Within transition-state theory on r2SCAN+rVV10, HfCl4 adsorbed on a full inhibitor layer of (dimethylamino)trimethylsilane (bound by SiMe3(NMe2) + H* → SiC3H9* + C2H7N; 2.8 per nm²), less one molecule per cell, on a-SiO2 with an OH site density of 4.1 sites/nm² (A = 1.45 nm² per cell) (remark: not checked against measurements; one patch of a glass that a learned potential made; the slab has a lower form; with estimated vibrations) is found to have an Arrhenius desorption activation energy of the intact molecule at 250 °C of 0.92 eV, a lg(A/s⁻¹) for desorption of the undissociated molecule, T = 250 °C of 17.4, a log10 of the rate coefficient for molecular desorption in s⁻¹ at 150 °C of 6.4, a log10 of the rate coefficient for molecular desorption in s⁻¹ at 250 °C of 8.5 and a log10 of the rate coefficient for molecular desorption in s⁻¹ at 350 °C of 9.9.